Relaxed structures from a DFT study of these cases:
- an O vacancy with added N near the interface of amorphous HfO2 on amorphous SiO2
- an O vacancy near the interface of amorphous HfO2 on amorphous SiO2

They can include metastable forms and reference structures, such as a clean host or a free molecule. Learned potentials proposed many of the starting structures, and made any amorphous part.

A periodic cell (Hf40NO149Si35, net moment 1 μB), relaxed in r2SCAN:
225
Lattice="11 0 0 0 11 0 0 0 24.3671" pbc="T T T"
O 7.039 3.704 0.086
Si 7.992 2.382 0.199
Hf 8.046 7.362 0.172
Hf 3.326 10.774 0.227
O 1.217 3.276 0.574
O 0.818 8.745 0.596
O 7.017 1.269 0.933
Hf 4.339 7.612 0.91
O 9.308 2.807 1.092
Hf 10.602 4.616 1.165
O 6.252 8.018 1.237
O 1.651 0.282 1.276
O 9.044 8.724 1.419
Hf 10.826 10.42 1.407
O 8.724 5.837 1.508
Hf 7.263 10.094 1.492
O 3.994 0.905 1.874
O 3.455 9.293 1.879
O 9.005 0.154 1.993
Hf 2.239 2.114 2.079
O 0.657 5.873 2.293
O 4.16 3.389 2.527
O 3.448 6.716 2.48
Hf 5.654 1.965 2.704
O 0.158 1.388 2.913
O 5.839 10.804 2.938
O 7.377 3.022 2.985
O 0.202 9.145 3.022
Hf 9.237 1.888 3.121
O 9.82 4.127 3.242
Hf 7.906 4.978 3.229
Hf 1.631 7.639 3.224
O 7.54 9.137 3.313
O 1.511 3.462 3.417
Hf 9.337 8.286 3.426
Hf 3.73 10.465 3.507
O 5.984 5.509 3.642
Hf 4.013 5.098 3.682
O 2.546 1.016 3.926
Hf 0.39 4.991 4.344
O 8.352 6.669 4.35
O 8.176 0.597 4.376
O 10.922 7.105 4.415
O 2.755 8.767 4.468
O 5.356 1.702 4.636
O 2.196 5.986 4.595
Hf 6.676 10.1 4.861
Hf 1.122 1.974 5.003
O 10.001 2.321 5.179
O 4.687 10.181 5.226
O 3.88 3.89 5.323
O 9.276 9.096 5.324
O 7.651 4.424 5.456
O 6.154 8.172 5.457
O 4.485 6.29 5.584
O 0.29 0.158 5.69
Hf 6.549 6.223 5.718
O 1.277 3.878 5.832
O 10.184 5.298 6.045
Hf 9.205 0.334 6.089
Hf 4.126 8.371 6.138
Hf 9.835 7.302 6.233
Hf 4.454 2.209 6.345
O 2.429 1.644 6.618
Hf 9.091 3.611 6.587
Hf 2.759 5.159 6.593
O 7.301 10.643 6.71
O 8.055 6.802 7.077
O 0.473 8.033 7.136
O 8.382 1.826 7.167
Hf 0.835 10.073 7.237
O 2.784 9.713 7.345
O 4.884 0.564 7.529
O 3.152 7.026 7.452
O 5.925 2.892 7.592
O 9.811 10.304 7.771
O 3.431 3.691 7.94
O 5.088 8.739 7.9
O 0.003 3.045 8.01
O 1.265 5.502 8.044
O 5.842 5.775 8.071
Hf 6.762 0.976 8.233
Hf 1.833 2.249 8.504
O 8.796 4.24 8.498
O 0.899 0.46 8.695
Hf 1.682 7.41 8.806
Hf 7.798 6.037 8.961
Hf 4.022 10.344 8.951
Hf 5.121 4.012 9.238
Hf 10.826 4.626 9.239
O 9.799 6.496 9.25
Hf 4.913 7.376 9.353
O 3.335 1.28 9.501
O 0.438 8.936 9.59
O 6.063 10.465 9.595
O 8.434 1.1 9.66
O 3.197 8.488 9.675
Hf 10.108 10.796 9.739
O 6.944 7.599 9.829
O 3.805 5.789 9.924
O 5.976 2.208 10.046
O 6.877 4.633 10.201
O 1.396 3.536 10.275
O 1.081 6.274 10.515
Hf 7.984 2.91 10.569
O 9.08 9.261 10.661
O 9.849 3.695 10.895
Hf 10.42 7.665 10.904
O 3.999 3.637 11.007
Hf 7.079 9.368 10.99
O 10.847 0.902 11.148
O 5.129 8.343 11.325
O 3.874 10.585 11.271
Hf 4.201 1.664 11.387
Hf 2.601 5.06 11.448
Hf 0.281 2.617 11.899
O 9.046 6.554 11.927
Si 4.169 9.317 12.228
O 7.34 10.889 12.197
O 2.381 1.888 12.341
O 7.861 2.437 12.436
O 0.344 7.961 12.587
O 5.433 1.58 12.908
N 7.267 8.244 12.938
O 1.046 4.354 12.973
O 3.495 5.899 13.003
O 2.912 8.684 13.027
Si 6.997 1.205 13.062
Si 8.413 7.004 13.325
O 5.147 9.787 13.469
Si 1.862 1.437 13.846
O 0.334 1.919 13.784
O 1.998 10.867 14.021
Si 0.053 7.639 14.13
O 7.717 5.818 14.168
Si 6.138 8.717 14.168
O 9.669 4.147 14.281
O 9.442 7.791 14.32
Si 0.26 4.581 14.424
Si 4.331 6.044 14.369
O 5.36 7.322 14.393
Si 2.304 9.351 14.391
O 7.431 0.954 14.6
O 5.087 4.622 14.61
O 0.433 6.168 14.636
O 2.806 2.191 14.898
O 0.958 8.676 14.964
Si 8.421 4.739 15.158
O 7.036 9.424 15.319
O 3.385 9.29 15.59
O 3.483 6.301 15.746
O 7.235 3.796 15.772
O 0.733 3.92 15.821
Si 7.655 10.892 15.773
Si 5.616 3.917 15.979
O 4.952 2.465 16.287
O 9.204 10.934 16.273
Si 3.399 2.019 16.389
O 9.148 5.447 16.416
O 3.093 0.53 16.905
O 0.305 1.47 16.857
O 6.829 0.316 17.088
Si 0.903 2.981 17.121
Si 3.355 9.958 17.058
O 5.082 4.84 17.223
Si 4.218 6.226 17.199
O 2.506 2.943 17.381
O 5.338 7.372 17.436
Si 10.012 0.688 17.47
O 4.769 9.853 17.748
Si 8.954 5.74 17.985
O 2.354 9.117 18.007
O 7.649 6.597 18.209
Si 6.167 10.402 18.223
O 9.152 1.839 18.254
O 3.111 6.519 18.346
O 0.165 3.506 18.474
O 10.226 6.563 18.524
Si 6.456 7.551 18.593
O 7.023 9.07 18.568
O 10.392 10.612 18.625
O 8.718 4.37 18.798
Si 9.697 3.132 19.081
Si 2.607 7.904 19.062
O 5.963 0.29 19.535
O 1.234 7.605 19.793
Si 10.687 7.24 19.909
O 5.911 7.131 20.064
Si 9.897 10.22 20.123
O 3.661 8.401 20.204
O 9.88 8.61 20.239
O 8.418 10.782 20.436
Si 7.022 0.536 20.711
O 9.69 2.888 20.696
O 7.216 2.123 20.819
O 10.478 6.176 21.12
Si 4.736 7.569 21.093
O 10.899 10.902 21.203
Si 8.373 2.878 21.651
O 3.947 6.293 21.701
O 7.827 4.349 22.025
O 6.349 10.993 22.065
O 5.424 8.51 22.244
O 0.989 1.881 22.61
Si 0.424 0.343 22.659
O 5.21 4.238 22.669
Si 10.661 6.585 22.682
O 1.029 7.515 22.655
O 2.599 4.126 22.778
Si 3.883 5.156 22.872
Si 6.149 9.735 23.024
O 1.728 10.294 22.971
O 8.554 2.064 23.059
Si 6.694 4.646 23.16
O 9.42 7.456 23.166
Si 1.98 2.814 23.514
O 6.772 6.178 23.578
Si 1.594 8.692 23.573
O 10.771 5.333 23.714
O 7.518 9.344 23.8
O 10.447 0.046 23.882
O 3.195 8.628 23.854
O 3.115 1.805 24.091
O 3.931 5.934 24.281
O 5.279 10.258 24.309

A periodic cell (Hf40NO149Si35, charge +1), relaxed in r2SCAN:
225
Lattice="11 0 0 0 11 0 0 0 24.3671" pbc="T T T"
Hf 8.031 7.339 0.11
Si 8.044 2.293 0.197
O 7.078 3.622 0.18
Hf 3.265 10.685 0.253
O 0.785 8.567 0.493
O 1.188 3.262 0.583
O 7.085 1.153 0.922
Hf 4.328 7.534 0.924
O 9.372 2.743 1.062
Hf 10.608 4.642 1.107
O 8.743 5.707 1.274
O 6.24 8.025 1.261
Hf 10.799 10.175 1.264
O 1.544 0.194 1.36
O 9.039 8.627 1.459
Hf 7.336 10.042 1.528
O 3.965 0.807 1.871
O 3.429 9.219 1.895
O 9.15 0.117 2.024
Hf 2.244 2.094 2.072
O 0.584 5.927 2.335
O 4.192 3.253 2.417
O 3.396 6.642 2.488
Hf 5.694 1.875 2.627
O 7.432 2.876 2.917
Hf 7.816 4.867 2.92
O 5.862 10.761 2.909
O 0.232 9.052 3.012
O 0.315 1.713 3.055
Hf 9.335 1.885 3.116
O 9.801 4.151 3.192
Hf 1.646 7.571 3.265
O 1.837 3.683 3.397
O 5.857 5.372 3.386
O 7.648 9.226 3.4
Hf 3.734 10.451 3.497
Hf 3.811 4.888 3.587
Hf 9.384 8.259 3.567
O 8.207 6.607 3.943
O 2.642 1.065 3.988
O 8.296 0.596 4.418
Hf 0.33 5.022 4.369
O 2.809 8.741 4.505
O 5.473 1.663 4.605
O 10.917 7.085 4.584
O 2.177 6.006 4.651
Hf 6.718 10.205 4.885
Hf 1.174 2.061 5.019
O 10.004 2.422 5.233
O 7.507 4.392 5.205
O 4.711 10.237 5.213
Hf 6.544 6.29 5.254
O 3.906 3.884 5.364
O 6.136 8.263 5.385
O 9.274 8.925 5.518
O 0.342 0.23 5.601
O 4.519 6.311 5.607
O 1.275 3.929 5.847
O 10.09 5.271 6.049
Hf 4.144 8.386 6.062
Hf 9.282 0.437 6.165
Hf 4.481 2.141 6.262
Hf 8.851 3.699 6.441
Hf 2.79 5.224 6.627
Hf 9.895 7.26 6.552
O 2.452 1.654 6.676
O 7.827 6.58 6.847
O 7.402 10.636 6.771
Hf 1.132 10.217 7.114
O 8.348 1.894 7.161
O 0.604 8.244 7.228
O 3.075 9.757 7.207
O 5.918 2.869 7.548
O 4.911 0.578 7.562
O 3.216 7.088 7.6
O 10.142 10.553 7.797
O 3.371 3.781 8.017
O 1.199 5.621 7.955
O 5.28 8.767 8.069
O 0.084 2.965 8.175
Hf 6.791 0.943 8.291
O 8.768 4.325 8.421
O 5.49 5.739 8.524
Hf 1.897 2.322 8.626
O 9.717 6.718 8.651
O 1.459 0.288 8.79
Hf 7.581 6.041 8.818
O 6.42 8.201 8.838
Hf 1.501 7.435 8.998
Hf 3.936 10.56 9.05
Hf 10.783 4.712 9.142
Hf 5.145 3.803 9.239
Hf 4.471 7.34 9.374
O 8.53 1.12 9.584
O 3.59 1.581 9.603
O 2.969 8.771 9.554
O 5.995 10.562 9.715
O 0.254 8.925 9.849
Hf 10.267 10.846 9.764
O 6.116 2.179 10.082
O 6.92 4.552 10.112
O 3.028 6.219 10.165
Hf 8.103 2.922 10.436
O 1.418 3.688 10.372
O 0.479 6.293 10.445
O 7.877 7.221 10.414
O 8.938 9.579 10.606
Hf 9.908 7.672 10.687
Hf 7.011 9.087 10.817
O 0.031 1.192 10.941
O 9.83 3.923 10.877
O 4.099 3.809 11.063
O 4.923 8.347 11.19
O 3.817 10.697 11.352
Hf 4.221 1.767 11.553
Hf 2.62 5.043 11.684
Hf 0.215 2.829 11.937
Si 4.035 9.314 12.215
O 8.135 2.304 12.286
O 2.431 2.086 12.429
O 7.136 10.802 12.54
O 10.193 7.519 12.579
N 7.229 8.278 12.782
O 2.682 8.686 12.874
O 5.585 1.824 12.958
O 3.751 5.961 13.044
Si 7.12 1.376 13.105
O 1.076 4.489 13.115
O 4.991 9.692 13.488
Si 6.612 9.607 13.593
O 0.303 1.974 13.748
O 7.875 5.516 13.841
O 1.86 10.885 13.823
Si 1.813 1.47 13.851
Si 7.484 7.096 13.968
Si 10.368 7.58 14.178
Si 1.935 9.332 14.204
O 9.752 3.954 14.375
Si 4.607 5.954 14.419
O 0.443 8.773 14.484
O 7.622 1.319 14.635
O 5.018 4.388 14.629
Si 0.234 4.662 14.556
O 5.942 6.914 14.58
O 0.109 6.255 14.726
O 8.842 7.676 14.779
O 2.767 2.087 14.978
Si 8.427 4.601 15.081
O 7.193 9.851 15.07
O 2.886 9.221 15.501
O 3.69 6.351 15.715
Si 7.845 0.179 15.753
O 7.227 3.718 15.751
O 0.847 4.083 15.932
Si 5.616 3.775 16.007
O 9.398 0.116 16.183
O 4.962 2.322 16.349
O 9.052 5.386 16.352
Si 3.389 1.929 16.463
O 0.42 1.597 16.877
Si 3.359 9.881 16.897
O 3.022 0.455 16.982
O 7.061 0.401 17.131
O 4.95 9.898 17.109
Si 1.001 3.093 17.208
O 5.133 4.763 17.222
Si 4.261 6.146 17.223
O 2.599 2.959 17.441
Si 10.146 0.783 17.461
O 5.276 7.33 17.623
Si 8.955 5.732 17.916
O 2.633 9.032 18.05
Si 6.172 10.39 18.013
O 7.675 6.616 18.175
O 9.257 1.891 18.259
O 3.075 6.358 18.315
O 10.258 6.552 18.4
O 6.971 9.066 18.497
O 0.242 3.571 18.569
O 10.484 10.636 18.557
Si 6.491 7.534 18.652
O 8.757 4.396 18.795
Si 9.748 3.179 19.116
Si 2.692 7.773 19.057
O 5.865 0.205 19.378
O 1.254 7.595 19.707
Si 10.706 7.225 19.796
Si 9.902 10.206 20.015
O 9.889 8.595 20.111
O 6.075 7.118 20.169
O 3.727 8.205 20.242
O 8.403 10.761 20.247
Si 6.964 0.434 20.545
O 9.642 2.884 20.718
O 7.165 2.018 20.766
O 10.455 6.167 21.016
O 10.868 10.863 21.149
Si 4.824 7.437 21.152
Si 8.296 2.788 21.624
O 4.063 6.124 21.718
O 6.348 10.81 21.893
O 7.735 4.242 22.055
O 5.425 8.37 22.356
O 1.03 7.478 22.518
Si 0.395 0.268 22.609
O 0.947 1.811 22.623
Si 10.658 6.547 22.582
O 2.581 4.035 22.779
O 5.18 4.072 22.841
Si 3.878 5.04 22.921
O 8.509 1.976 23.035
Si 6.121 9.693 23.001
O 1.71 10.227 22.955
O 9.405 7.4 23.105
Si 6.669 4.542 23.245
Si 1.926 2.753 23.53
Si 1.604 8.598 23.488
O 10.832 5.32 23.639
O 6.728 6.083 23.647
O 7.489 9.343 23.826
O 10.399 10.919 23.805
O 3.181 8.549 23.862
O 3.02 1.738 24.177
O 5.192 10.304 24.192
O 3.873 5.863 24.307

A periodic cell (Hf40NO149Si35, charge +1), relaxed in r2SCAN:
225
Lattice="11 0 0 0 11 0 0 0 24.3671" pbc="T T T"
O 7.032 3.694 0.098
Si 7.994 2.38 0.199
Hf 8.035 7.365 0.157
Hf 3.299 10.755 0.242
O 0.795 8.697 0.547
O 1.196 3.28 0.599
O 7.029 1.259 0.944
Hf 4.337 7.604 0.911
O 9.307 2.811 1.097
Hf 10.587 4.632 1.153
O 6.247 8.027 1.247
O 1.605 0.257 1.295
Hf 10.799 10.338 1.333
O 9.049 8.722 1.413
O 8.72 5.837 1.5
Hf 7.265 10.094 1.494
O 3.972 0.886 1.891
O 3.421 9.275 1.893
O 9.037 0.15 1.995
Hf 2.218 2.092 2.084
O 0.652 5.87 2.309
O 4.162 3.38 2.529
O 3.45 6.708 2.489
Hf 5.653 1.96 2.699
O 5.834 10.797 2.939
O 0.193 1.486 2.959
O 7.379 3.013 2.992
O 0.211 9.124 3
Hf 9.244 1.891 3.115
O 9.82 4.132 3.247
Hf 7.901 4.974 3.212
Hf 1.648 7.64 3.235
O 7.554 9.146 3.316
Hf 9.343 8.281 3.429
O 1.557 3.479 3.474
Hf 3.725 10.457 3.515
O 5.978 5.501 3.644
Hf 4.008 5.085 3.675
O 2.542 1.001 3.942
Hf 0.38 5.008 4.34
O 8.352 6.662 4.338
O 8.184 0.596 4.377
O 10.927 7.11 4.432
O 2.758 8.765 4.494
O 5.359 1.704 4.635
O 2.199 5.986 4.612
Hf 6.68 10.107 4.859
Hf 1.113 1.958 5.008
O 9.999 2.322 5.196
O 4.69 10.191 5.239
O 3.878 3.893 5.336
O 9.282 9.087 5.332
O 7.646 4.424 5.454
O 6.158 8.18 5.456
O 4.487 6.3 5.589
O 0.289 0.147 5.686
Hf 6.556 6.225 5.703
O 1.29 3.885 5.841
O 10.193 5.291 6.05
Hf 9.205 0.335 6.093
Hf 4.143 8.382 6.146
Hf 9.849 7.307 6.244
Hf 4.459 2.204 6.344
O 2.435 1.639 6.625
Hf 9.079 3.612 6.582
Hf 2.797 5.184 6.603
O 7.302 10.649 6.712
O 8.06 6.792 7.069
O 0.495 8.038 7.137
O 8.392 1.826 7.182
Hf 0.838 10.081 7.245
O 2.783 9.696 7.386
O 4.888 0.567 7.544
O 3.219 7.024 7.508
O 5.93 2.889 7.593
O 9.817 10.3 7.774
O 3.438 3.697 7.945
O 5.107 8.764 7.908
O 0.033 3.077 7.962
O 1.279 5.527 8.024
O 5.849 5.771 8.069
Hf 6.769 0.98 8.24
Hf 1.851 2.255 8.509
O 8.81 4.238 8.503
O 0.891 0.482 8.696
Hf 1.697 7.422 8.805
Hf 7.806 6.035 8.955
Hf 4.039 10.348 8.97
Hf 5.128 4.009 9.246
Hf 10.838 4.642 9.228
O 9.811 6.508 9.221
Hf 4.92 7.362 9.323
O 3.344 1.284 9.51
O 0.455 8.946 9.591
O 6.077 10.471 9.617
O 8.443 1.108 9.664
O 3.222 8.491 9.703
Hf 10.112 10.81 9.743
O 6.942 7.601 9.816
O 3.817 5.784 9.934
O 5.985 2.212 10.051
O 6.885 4.637 10.2
O 1.399 3.543 10.263
O 1.083 6.276 10.498
Hf 7.995 2.919 10.568
O 9.085 9.265 10.647
O 9.86 3.709 10.882
Hf 10.42 7.67 10.884
O 4.003 3.636 11.016
Hf 7.091 9.346 10.991
O 10.848 0.91 11.156
O 5.125 8.33 11.337
O 3.882 10.582 11.272
Hf 4.2 1.667 11.401
Hf 2.61 5.065 11.451
Hf 0.286 2.628 11.9
O 9.015 6.576 11.886
Si 4.162 9.318 12.24
O 7.362 10.883 12.201
O 2.379 1.893 12.344
O 7.882 2.429 12.434
O 0.329 7.952 12.575
O 5.451 1.575 12.905
N 7.246 8.26 12.925
O 1.049 4.369 12.972
O 3.5 5.912 12.998
O 2.9 8.69 13.031
Si 7.013 1.207 13.068
Si 8.38 7.007 13.292
O 5.142 9.794 13.473
O 0.333 1.94 13.785
Si 1.857 1.444 13.852
O 1.976 10.872 14.013
O 7.71 5.81 14.135
Si 0.039 7.643 14.121
Si 6.139 8.726 14.166
O 9.664 4.149 14.269
O 9.418 7.781 14.294
Si 0.254 4.58 14.423
Si 4.332 6.043 14.368
O 5.367 7.326 14.397
Si 2.288 9.36 14.395
O 7.444 0.943 14.598
O 5.081 4.62 14.603
O 0.406 6.173 14.633
O 2.809 2.189 14.899
O 0.935 8.683 14.953
Si 8.412 4.74 15.144
O 7.046 9.42 15.316
O 3.369 9.298 15.591
O 3.488 6.316 15.741
O 7.23 3.792 15.752
O 0.731 3.929 15.82
Si 7.671 10.887 15.78
Si 5.613 3.914 15.974
O 4.953 2.462 16.283
O 9.22 10.934 16.264
Si 3.399 2.02 16.394
O 9.129 5.46 16.398
O 3.085 0.534 16.913
O 0.311 1.478 16.851
O 6.839 0.305 17.087
Si 0.905 2.989 17.123
Si 3.35 9.962 17.064
O 5.08 4.842 17.214
Si 4.215 6.227 17.203
O 2.508 2.956 17.376
O 5.328 7.376 17.444
Si 10.024 0.69 17.466
O 4.771 9.86 17.739
Si 8.942 5.74 17.972
O 2.355 9.114 18.011
O 7.633 6.589 18.205
Si 6.168 10.399 18.227
O 9.159 1.835 18.254
O 3.101 6.511 18.341
O 0.165 3.511 18.474
O 10.212 6.567 18.506
Si 6.449 7.547 18.601
O 7.019 9.065 18.576
O 10.395 10.604 18.611
O 8.713 4.364 18.779
Si 9.697 3.134 19.077
Si 2.599 7.896 19.062
O 5.969 0.292 19.535
O 1.222 7.595 19.782
Si 10.674 7.238 19.893
O 5.905 7.126 20.072
Si 9.9 10.219 20.11
O 3.65 8.387 20.21
O 9.874 8.61 20.233
O 8.428 10.791 20.439
Si 7.026 0.537 20.712
O 9.685 2.897 20.695
O 7.213 2.124 20.827
O 10.453 6.172 21.103
Si 4.728 7.561 21.099
O 10.922 10.902 21.174
Si 8.371 2.881 21.652
O 3.943 6.286 21.715
O 7.822 4.349 22.038
O 6.349 10.989 22.064
O 5.415 8.504 22.252
Si 0.427 0.337 22.635
O 0.984 1.878 22.624
O 1.031 7.504 22.61
O 5.202 4.226 22.683
Si 10.655 6.582 22.66
O 2.591 4.119 22.801
Si 3.877 5.147 22.884
Si 6.133 9.738 23.025
O 1.731 10.289 22.968
O 8.557 2.066 23.063
Si 6.686 4.637 23.169
O 9.419 7.456 23.163
Si 1.961 2.815 23.537
Si 1.596 8.672 23.535
O 6.76 6.169 23.593
O 10.773 5.338 23.705
O 10.43 0.017 23.838
O 7.502 9.348 23.809
O 3.189 8.616 23.857
O 3.079 1.803 24.148
O 3.929 5.925 24.295
O 5.254 10.263 24.306

A periodic cell (Hf40NO149Si35, charge +2, net moment 1 μB), relaxed in r2SCAN:
225
Lattice="11 0 0 0 11 0 0 0 24.3671" pbc="T T T"
O 7.028 3.716 0.077
Hf 8.042 7.372 0.133
Si 7.983 2.396 0.189
Hf 3.291 10.776 0.236
O 0.792 8.718 0.512
O 1.215 3.301 0.613
O 7.018 1.275 0.934
Hf 4.337 7.621 0.916
O 9.302 2.828 1.083
Hf 10.577 4.644 1.131
O 6.252 8.012 1.246
O 1.601 0.286 1.275
Hf 10.798 10.353 1.301
O 9.052 8.739 1.386
O 8.725 5.843 1.48
Hf 7.262 10.1 1.476
O 3.967 0.893 1.889
O 3.382 9.272 1.904
O 9.037 0.163 1.972
Hf 2.226 2.111 2.093
O 0.649 5.869 2.308
O 4.147 3.385 2.525
O 3.444 6.708 2.494
Hf 5.652 1.97 2.685
O 5.838 10.808 2.93
O 0.199 1.518 2.953
O 7.377 3.022 2.979
O 0.217 9.142 2.97
Hf 9.243 1.898 3.095
O 9.817 4.138 3.234
Hf 7.892 4.984 3.195
Hf 1.663 7.675 3.228
O 7.554 9.15 3.289
Hf 9.347 8.295 3.393
Hf 3.736 10.461 3.506
O 1.597 3.499 3.561
Hf 3.992 5.086 3.68
O 5.968 5.5 3.652
O 2.531 0.985 3.929
Hf 0.363 5.042 4.3
O 8.361 6.672 4.312
O 8.186 0.604 4.362
O 10.938 7.143 4.408
O 2.753 8.776 4.504
O 5.342 1.726 4.62
O 2.192 5.99 4.64
Hf 6.693 10.105 4.84
Hf 1.091 1.91 4.987
O 10.002 2.317 5.182
O 4.705 10.188 5.223
O 9.27 9.1 5.301
O 3.845 3.918 5.354
O 7.656 4.437 5.431
O 6.175 8.181 5.448
O 0.278 0.117 5.645
O 4.491 6.314 5.603
Hf 6.565 6.232 5.694
O 1.272 3.873 5.864
O 10.215 5.309 6.01
Hf 9.197 0.343 6.083
Hf 4.153 8.392 6.139
Hf 9.854 7.335 6.206
Hf 4.457 2.219 6.331
O 2.432 1.641 6.602
Hf 9.093 3.627 6.551
Hf 2.82 5.239 6.631
O 7.308 10.662 6.696
O 8.095 6.784 7.06
O 8.408 1.844 7.179
O 0.471 8.05 7.167
Hf 0.842 10.09 7.217
O 2.784 9.708 7.361
O 4.895 0.579 7.509
O 3.216 7.052 7.522
O 5.929 2.905 7.585
O 0.09 3.15 7.832
O 9.821 10.285 7.756
O 3.431 3.716 7.948
O 5.116 8.768 7.893
O 1.27 5.562 8.045
O 5.847 5.771 8.063
Hf 6.773 0.993 8.216
Hf 1.869 2.253 8.491
O 8.869 4.269 8.458
O 0.865 0.502 8.657
Hf 1.694 7.455 8.845
Hf 7.811 6.028 8.942
Hf 4.049 10.348 8.928
Hf 5.139 4.014 9.234
Hf 10.835 4.661 9.234
Hf 4.933 7.37 9.315
O 9.774 6.478 9.411
O 3.344 1.281 9.473
O 6.086 10.485 9.565
O 8.439 1.091 9.663
O 3.226 8.502 9.701
O 0.448 8.943 9.655
Hf 10.107 10.78 9.728
O 6.975 7.604 9.788
O 3.83 5.791 9.944
O 5.978 2.205 10.048
O 1.381 3.532 10.241
O 6.916 4.611 10.18
O 1.098 6.301 10.55
Hf 7.982 2.876 10.609
O 9.094 9.253 10.68
O 9.854 3.665 10.865
Hf 7.09 9.388 10.95
O 3.995 3.624 10.992
Hf 10.442 7.69 11.002
O 10.855 0.88 11.128
O 3.901 10.579 11.216
O 5.195 8.329 11.275
Hf 4.22 1.661 11.361
Hf 2.611 5.048 11.435
Hf 0.287 2.589 11.884
Si 4.214 9.293 12.126
O 9.101 6.642 12.17
O 7.316 10.893 12.175
O 2.38 1.842 12.296
O 7.846 2.42 12.478
O 0.357 8.073 12.699
O 5.406 1.575 12.913
N 7.393 8.247 12.867
O 2.977 8.621 12.949
O 1.032 4.318 12.968
O 3.485 5.862 13.008
Si 6.964 1.18 13.073
O 5.138 9.796 13.398
Si 8.481 7.081 13.589
O 0.344 1.815 13.748
Si 1.885 1.398 13.804
O 2.138 10.829 14.043
Si 0.129 7.663 14.235
O 9.653 4.154 14.264
Si 2.417 9.303 14.299
Si 0.254 4.563 14.416
O 7.741 5.913 14.398
Si 4.321 5.999 14.366
O 5.309 7.342 14.368
O 9.534 7.888 14.54
O 7.335 0.897 14.622
O 5.123 4.612 14.605
O 0.447 6.15 14.637
Si 5.378 8.908 14.715
O 2.807 2.199 14.839
O 1.208 8.586 15.054
Si 8.443 4.696 15.226
O 3.77 9.241 15.462
O 6.683 9.466 15.48
O 3.471 6.262 15.741
O 7.24 3.737 15.774
O 0.736 3.861 15.788
Si 7.514 10.895 15.846
Si 5.625 3.88 15.974
Si 3.376 1.975 16.328
O 4.923 2.439 16.267
O 9.076 10.871 16.303
O 9.228 5.289 16.5
O 3.088 0.417 16.699
O 0.212 1.417 16.814
Si 3.441 9.912 17.042
Si 0.849 2.911 17.091
O 6.766 0.389 17.185
O 5.099 4.811 17.216
Si 4.199 6.166 17.201
O 2.452 2.801 17.364
O 5.255 7.395 17.407
Si 9.923 0.657 17.468
O 2.414 8.947 17.785
O 4.761 9.898 17.863
Si 8.91 5.706 18.02
O 7.552 6.526 18.067
O 9.098 1.833 18.257
Si 6.189 10.414 18.319
O 0.126 3.471 18.435
O 3.09 6.402 18.352
O 10.114 6.627 18.537
Si 6.431 7.534 18.541
O 7.033 9.045 18.523
O 10.324 10.588 18.619
O 8.695 4.373 18.894
Si 2.595 7.827 18.988
Si 9.674 3.112 19.091
O 5.96 0.228 19.66
O 1.189 7.648 19.677
Si 10.655 7.269 19.904
O 5.898 7.131 20.019
O 3.634 8.37 20.118
Si 9.891 10.237 20.148
O 9.878 8.633 20.306
O 8.418 10.789 20.512
O 9.71 2.855 20.704
Si 7.033 0.559 20.801
O 7.221 2.147 20.823
Si 4.722 7.587 21.048
O 10.495 6.178 21.094
O 10.947 10.951 21.151
Si 8.39 2.891 21.653
O 3.947 6.326 21.7
O 7.855 4.365 22.03
O 6.359 0.078 22.175
O 5.402 8.582 22.16
Si 0.444 0.372 22.622
O 0.999 1.912 22.63
O 5.215 4.258 22.642
O 1.056 7.527 22.578
Si 10.687 6.594 22.651
O 2.607 4.149 22.807
Si 3.894 5.179 22.867
Si 6.118 9.752 23.03
O 1.746 10.316 22.95
O 8.556 2.071 23.06
Si 6.698 4.658 23.141
O 9.445 7.455 23.157
Si 1.982 2.843 23.544
O 6.771 6.195 23.547
Si 1.609 8.695 23.511
O 10.811 5.349 23.692
O 10.435 0.037 23.809
O 3.197 8.637 23.849
O 7.49 9.333 23.789
O 3.098 1.824 24.145
O 3.957 5.953 24.28
O 5.248 10.223 24.342
